Computed values

BaMg₁₂ (space group I4/mmm), (110)-oriented surface, a half-occupied layer of BaMg₂ termination above 2 Mg; r2SCAN meta-GGA; isotropic surface stress f (tensile positive) 0.5 N/m
V3Ge0.25As0.75 (space group Pm-3n), random alloy; r2SCAN meta-GGA; ΔE_mix -2.8 meV per atom; regular-solution coefficient of the mixing energy -0.060 eV per shared site; net spin magnetic moment per atom 0.00 μB per atom; crystal density 7.21 g/cm^3; volume in excess of the Vegard's law prediction 0.1 %
delta-InNi, (100)-oriented surface, a half-occupied layer of Ni termination above In; r2SCAN meta-GGA; out-of-plane displacement of outer nickel atoms (positive away from the slab centre) -0.42 Å
trigonal Te (space group P3121), Br on Te's site; r2SCAN+rVV10 with HSE06 band edges; (+/0) donor level above the valence band 0.45 eV; (+/0) donor level below the conduction band 0.15 eV; (0/-) acceptor level above the valence band 0.50 eV; (0/-) acceptor level below the conduction band 0.10 eV
La₄LiNiO₈ (space group Cmmm), (010)-oriented surface, 2 O termination above 2 La; r2SCAN+U; surface energy 1.09 J/m²
O₁₂SeY₆ (space group R-3), substitutional Mg impurity at the Y site (MgY); r2SCAN with HSE06 band edges (remark: further charges may be stable); zero-phonon energy for electron capture at a centre of charge 0 2.75 eV; reorganisation energy λ for electron capture by a centre of charge 0 1.31 eV; average phonon energy for electron capture in charge state 0 56 meV; S (Huang–Rhys, lower bound) for e⁻ capture at q = 0 23.3; classical electron capture barrier ΔEb (initial charge 0) 0.39 eV; luminescence peak if a centre of charge 0 captures an electron radiatively 1.44 eV
beta-CrK₂O₄, (100)-oriented surface, KO termination above K, from the bulk band edges; HSE06 hybrid DFT; ionization potential 6.67 eV
CrMg₅Rh₆ (space group Immm), (011)-oriented surface, a half-occupied layer of Mg termination above Rh, Mg and Rh; r2SCAN meta-GGA; isotropic surface stress f (tensile positive) 0.9 N/m
zinc-blende Si₀.₅Ge₀.₅, F-vacancy pair (Fᵢ–V_Ge), ordered alloy; HSE06 hybrid DFT (remark: v_Ge–F_i can rearrange into a lower defect; v_Ge(-1) can rearrange into a lower defect; F_i can rearrange into a lower defect); binding energy for V_Ge⁻ + Fᵢ⁻ -> (V_Ge-Fᵢ)²⁻ (energy released on pairing) 2.36 eV
GePtSc (space group Pnma), (101)-oriented surface, Sc₂PtGe termination above Pt; r2SCAN meta-GGA; out-of-plane displacement of outer platinum atoms (positive away from the slab centre) -0.38 Å; out-of-plane displacement of outer germanium atoms (positive away from the slab centre) 0.02 Å
SbSc₂ (space group P4/nmm), (110)-oriented surface, a half-occupied layer of Sc termination above ScSb; r2SCAN meta-GGA; isotropic surface stress f (tensile positive) 0.9 N/m
GeIrSe (space group P21), As on Se's site, site 2a at 0.15 0.75 0.62; HSE06 hybrid DFT; (0/-) acceptor level above the valence band 0.01 eV; (0/-) acceptor level below the conduction band 1.34 eV
CrSSe (space group P6₃mc); r2SCAN+rVV10; calculated energy band gap of an isolated layer 0.62 eV; calculated minimum direct band gap of the monolayer 0.72 eV
Ca₂Hf₃O₈ (space group C2/m), (110)-oriented surface, O termination above O and Ca; r2SCAN meta-GGA; surface energy 1.24 J/m²
ordered MgTe₀.₇₅S₀.₂₅ (space group Pmn2₁), S vacancy (VS); HSE06 hybrid DFT (remark: further charges may be stable); (2+/0) transition level above the valence band 1.38 eV; (2+/0) transition level below the conduction band 1.96 eV; (0/-) acceptor level above the valence band 3.09 eV; (0/-) acceptor level below the conduction band 0.25 eV
21R-CSi (space group R3m), (01-12)-oriented surface, C termination above Si and C, from the bulk band edges; r2SCAN meta-GGA; ionization potential 6.13 eV; vs observed: CSi (cubic, F-43m): ionisation energy 7 eV (photoemission threshold)